Simulation summary

SG4 predicts that Sc3AsSe in P21/m has a formation energy of -1.2 eV/atom.
MS1 gives a (100)-oriented slab of La-Rh-Bi compound La2Rh2Bi (around 8 Å in thickness, indices relative to the ordered structure's axes) a density of states within about 0.2 eV of the Fermi level of 0.389 states/eV per atom.
PET-MAD-S 1.6 (machine-learned potential) gives a (111)-oriented surface of scandium indium nitride (Sc6In2N) in Fm-3m (t_film = 10.3 Å) a surface energy of 1.3 J/m2.
PET-OMat-S (machine-learned potential) predicts that Au2HgSiSTe3 in Cm has a highest zone-centre vibration of the computed cell of 470.2 cm⁻¹.
BLYP predicts that an Au-for-Cu substitution (6-fold site) in Ni-Cu-In compound Ni4Cu3In3 in P-3m1 (site fraction 1/9) has a density of states within about 0.4 eV of the Fermi level of 0.562 states/eV per atom.
HSE06 predicts that a (110) film of Fe4IrAl5 (about 8 Å thick, with In for the outermost Al) has a net magnetic moment of 1.1 μB/atom.
r²SCAN predicts that the Ru-Ni-Cu-Al compound Ru2NiCuAl4 in Cm has a lattice constant a of 5.680 Å, a lattice constant b of 5.681 Å and a lattice constant c of 6.962 Å.
HSE03 predicts that a two-dimensional (2D) nanosheet of ordered Sn0.5Ge0.5Se2 in P21/m (2-layer) has a calculated smallest direct gap of 0.788 eV.
MS-PBEl gives a (101)-oriented slab of Sr-Ru-Ga compound SrRuGa (slab thickness of about 8 Å, indexed in the ordered cell, Ga atoms nearest the surface replaced with Sn) a calculated band gap of 0.0 eV.
HISS gives an Ir-for-Ta substitution in D022 TaPd3 (site fraction 1/9) a density of states within about 0.4 eV of the Fermi level of 0.294 states/eV per atom.
PET-OMat-S (machine-learned potential) gives Au6Cu in I4/mmm (remark: doubtful: the cells may differ in a second way, such as a distortion that only some of them made, so their differences needn't come from the stated change) a volume of 17 Å³/atom.
SevenNet-l3i5 (machine-learned potential) predicts that the (101) surface of Y4Ag in I4/mmm (6.9 Å film) has a surface energy of 0.6 J/m2.
vdW-DF-cx gives a (100)-oriented surface of Pd-Au-Ag compound PdAu4Ag3 in I4/mmm (t_film = 4.0 Å) (remark: doubtful: it includes the strain energy of another functional's geometry) a surface energy of 1.5 J/m2.
HSE06 gives a (001)-oriented slab of calcium tin telluride (CaSn2Te3) (≈13-Å-thick layer, film plane {110} in the underlying cubic frame, outermost Te exchanged for S) an ionization energy of 5.2 eV.
r2SCAN+SOC gives a Sn-for-In substitution in Zr-In-Pb compound Zr5InPb3 in P63/mcm (site fraction 1/4) a density of states within about 0.4 eV of the Fermi level of 0.620 states/eV per atom.
PBEsol gives a neutral Ga vacancy (site 1 of 3) in Sr2Pt3Ga4Sn in P-4m2 (30-atom cell) a density of states within about 0.4 eV of the Fermi level of 0.437 states/eV per atom.